With DFT-r2SCAN, we obtain for Si on As's site next to interstitial H in cubic BAs (F-43m) (charge 0) (remark: such values missed their lab check; one k-point can split like atoms by about 0.3 eV) an initial-state As 3d binding-energy shift from the perfect crystal (mean over 2 atoms 3.1 Å from the defect's centre) of 0.04 eV, an initial-state As 3d binding-energy shift from the perfect crystal (mean over 2 atoms 3.2 Å from the defect's centre, the lower in value of 2 sorts there) of -0.02 eV, an initial-state As 3d binding-energy shift from the perfect crystal (one atom 3.2 Å from the defect's centre, the higher in value of 2 sorts there) of 0.12 eV, an initial-state As 3d binding-energy shift from the perfect crystal (one atom 3.7 Å from the defect's centre) of -0.03 eV and an initial-state As 3d binding-energy shift from the perfect crystal (mean over 2 atoms 3.8 Å from the defect's centre) of 0.02 eV.

Calculations on a pair made of As on the Ga site and O at the As position in gallium monoarsenide (q = -1) with DFT-r2SCAN (remark: such values missed their lab check; one k-point can split like atoms by about 0.3 eV) yield an initial-state As 3d binding-energy shift from the perfect crystal (one atom 4.2 Å from the defect's centre) of -0.27 eV and an initial-state As 3d binding-energy shift from the perfect crystal (mean over 2 atoms 4.6 Å from the defect's centre) of -0.29 eV.